1. CrPd5Te (P4/mmm), tellurium-site phosphorus, 1 in 4: r²SCAN (remark: not the ground state) average DOS within approximately ±0.4 eV of the Fermi level 0.711 states/eV per atom, spin polarization near the Fermi level 61.91 %, cell spin magnetic moment 15.59 μ_B, maximum site-projected spin moment 3.676 μ_B
2. Sc4IrAl3 (Pmmm), neutral antisite scandium on the aluminum sublattice (next to 6 Al and 8 Sc), 32-atom cell: r²SCAN average DOS within approximately ±0.4 eV of the Fermi level 0.538 states/eV per atom
3. Fe9Ge(010) slab (C2/m), 7.9 Å film: HSE work function 4.57 eV
4. SrCaSnO4 (Cmcm): SevenNet-l3i5 (machine-learned potential) formation energy per atom -2.35 eV atom⁻¹
5. Mg3RhPt2In3(10-10) slab (P-62m), 6.7 Å film: HSE12 (remark: doubtful: it includes the strain energy of another functional's geometry) γ_surf 1.21 J/m²
6. Pd9Sn2Bi (P4/mmm), tin-site aluminum, 1 in 4: r2SCAN+SOC (remark: doubtful: it includes the strain energy of another functional's geometry) substitutional energy -0.61 eV
7. Sc2Mn3Ge(10-10) slab (P63/mmc), 4.2 Å film: r²SCAN (remark: doubtful) work function 3.27 eV
8. Li2ScSbS4 (P2/m): GGA-PBEsol average distance from Li to its 6 nearest neighbors 2.657 angstrom
9. PtAu2 (I4/mmm), neutral Au interstitial, 27-atom cell: r2SCAN-L (remark: doubtful) average DOS within approximately ±0.4 eV of the Fermi level 0.549 states/eV per atom
10. Fr2RbNbTe4(100) slab (I-42m), 9.2 Å film: HSE (remark: doubtful: the cells may differ in a second way, such as a distortion that only some of them made, so their differences needn't come from the stated change) computed bandgap energy 1.93 eV
11. Cu3PS4 (Pmn21), Sn substituting for Cu (site 1 of 2), 1 in 12: HSE computed largest energy gap near the Fermi level 1.665 eV, computed gap between the highest occupied and lowest unoccupied levels 0.000 eV
12. Co2Pt5Ni5 (C2/m): optB88-vdW average DOS within approximately ±0.4 eV of the Fermi level 1.334 states/eV per atom, spin polarization near the Fermi level -41.20 %, maximum site-projected spin moment 1.824 μ_B
13. VMoMn4 (F-43m), neutral antisite vanadium on the molybdenum sublattice, 24-atom cell, from the pure elements: HSE (remark: doubtful: it includes the strain energy of another functional's geometry) defect formation energy -0.28 eV
14. NiGe, (10-10) slab, about 10 Å thick, with Pd for the outermost Ni: GGA-PBEsol average nearest-neighbour interatomic distance 2.437 angstrom, out-of-plane distance between the outermost atoms 8.885 angstrom, shortest interatomic distance between a substituted site and the remainder of the film 2.477 angstrom
15. MgFeCo3O8 (R-3m), neutral xenon in an interstitial position, 26-atom cell: GGA-PBEsol maximum atomic displacement in the host lattice 1.662 angstrom
16. Ta2W2MoRu5 (P2/m): GGA-PBEsol average DOS within approximately ±0.4 eV of the Fermi level 0.644 states/eV per atom